Computed values

According to PBE0-D3(BJ) on r²SCAN+rVV10 geometries, one H2O molecule in amorphous In$_{2}$O$_{3}$ network (at one cell's lowest site, centred 1 Å from the nearest atom of the undisturbed glass, closest contact H to O 1.32 Å) (remark: not checked against measurements; a learned potential made the glass; bonds of the glass change; for the intact gas, which may also react with the glass) has a solution energy (from the free gas, negative if bound) of -0.26 eV.